1. Ga4AlZn3 (Imm2): GGA-PBE density 5.642 g/cm³, mean distance to the nearest neighbour 2.491 Å, lattice constant a 4.181 Å, lattice constant b 8.360 Å, lattice constant c 8.455 Å, mean distance from Al to its 7 nearest neighbours 2.776 Å
2. AlInB2N4 (Cm): r²SCAN density 4.522 g/cm³, mean distance to the nearest neighbour 1.613 Å, lattice constant a 12.25 Å, lattice constant b 2.734 Å, lattice constant c 5.007 Å, β of the conventional cell 106.0 °
3. ZrV2Si6 (C222, #21): r²SCAN density 4.796 g/cm³, mean distance to the nearest neighbour 2.512 Å, lattice constant a 4.758 Å, lattice constant b 8.114 Å, lattice constant c 6.487 Å, mean distance from V to its 10 nearest neighbours 2.648 Å
4. TiCo6Si3Ge3 (P3m1, #156): GGA-PBEsol density 7.538 g/cm³, mean distance to the nearest neighbour 2.373 Å, lattice constant a 4.881 Å, lattice constant c 7.512 Å, mean distance from Ge to its 6 nearest neighbours 2.408 Å, mean distance from Si to its 6 nearest neighbours 2.400 Å
5. MgZnCdO3 (Cm, #8): GGA-PBE density 5.049 g/cm³, mean distance to the nearest neighbour 2.028 Å, lattice constant a 12.47 Å, lattice constant b 3.401 Å, lattice constant c 7.995 Å, β of the conventional cell 103.9 °
6. YThP4 (Pmn21, #31): GGA-PBEsol density 6.257 g/cm³, mean distance to the nearest neighbour 2.689 Å, lattice constant a 3.708 Å, lattice constant b 6.723 Å, lattice constant c 9.471 Å, mean distance from Th to its 9 nearest neighbours 2.940 Å
7. Be3ZnSTe3 (R3m, #160): GGA-PBE density 4.781 g/cm³, mean distance to the nearest neighbour 2.321 Å, lattice constant a 7.915 Å, lattice constant c 9.743 Å, mean distance from Te to its 4 nearest neighbours 2.492 Å
8. Ta5NbB4 (P4/m): GGA-PBE density 13.60 g/cm³, mean distance to the nearest neighbour 2.243 Å, lattice constant a 6.210 Å, lattice constant c 3.297 Å, mean distance from Nb to its 6 nearest neighbours 2.626 Å, mean distance from Ta to its 6 nearest neighbours 2.503 Å
9. spinel CdRh2O4: GGA-PBEsol density 7.533 g/cm³, mean distance to the nearest neighbour 2.061 Å, lattice constant a 8.768 Å, mean distance from Cd to its 4 nearest neighbours 2.184 Å [measured: a = 8.781 Å (spinel)]
10. Zn3CdTe4 (P-43m): GGA-PBEsol density 5.761 g/cm³, mean distance to the nearest neighbour 2.660 Å, lattice constant a 6.180 Å, mean distance from Zn to its 4 nearest neighbours 2.643 Å, mean distance from Cd to its 4 nearest neighbours 2.780 Å
11. In2GaAl3P2N4 (P1, #1): GGA-PBE density 4.548 g/cm³, mean distance to the nearest neighbour 2.048 Å, lattice constant a 5.663 Å, lattice constant b 6.034 Å, lattice constant c 6.088 Å, mean distance from N to its 4 nearest neighbours 2.033 Å
12. Ta3NbV2AsP5 (Cm, #8): GGA-PBEsol density 8.954 g/cm³, mean distance to the nearest neighbour 2.456 Å, lattice constant a 11.60 Å, lattice constant b 3.269 Å, lattice constant c 9.868 Å, β of the conventional cell 106.4 °
13. In4Ga4As4BiSb3 (R3m): GGA-PBEsol density 5.812 g/cm³, mean distance to the nearest neighbour 2.554 Å, lattice constant a 8.668 Å, lattice constant c 21.24 Å, mean distance from Bi to its 4 nearest neighbours 2.740 Å, mean distance from Sb to its 4 nearest neighbours 2.696 Å
14. YTaSe6 (Pm, #6): r²SCAN+D3(BJ) density 6.568 g/cm³, mean distance to the nearest neighbour 2.577 Å, lattice constant a 5.334 Å, lattice constant b 3.677 Å, lattice constant c 9.644 Å, β of the conventional cell 96.18 °
15. Ti4PdPt3Sn2Si2 (Cmm2, #35): r²SCAN density 8.919 g/cm³, mean distance to the nearest neighbour 2.584 Å, lattice constant a 8.495 Å, lattice constant b 8.519 Å, lattice constant c 6.055 Å, mean distance from Sn to its 4 nearest neighbours 2.677 Å
16. NbAsO5 (P4/nmm): GGA-PBE density 4.332 g/cm³, mean distance to the nearest neighbour 1.724 Å, lattice constant a 6.767 Å, lattice constant c 4.149 Å